compound & case & functional & remark & W 4f7/2 binding energy (referenced to the Fermi level, calibrated to one measured line) [eV] & W 4f7/2 BE shift from the substrate signal [eV] \\
\hline
adsorbate-free W (110) facet & surface W atom (bonded to 10 W, and to 2 C and Co of the adsorbate; 0.1 Å below the adsorbate-free surface's top heavy atom) beside intact adsorbed CoCp(CO)2, surface concentration Γ = 0.88 nm⁻² & RPBE ΔSCF on r2SCAN+rVV10 geometries & its lab check passed, but had no case like this; at best metastable, as a reacted form is lower & 30.95 & -0.45 \\